{"compound": "SnHfSiO6", "space_group": "P2, monoclinic", "system": "at 1.5 GPa", "method": "SevenNet-l3i5 (machine-learned potential)", "atomic volume [A^3/atom]": 20}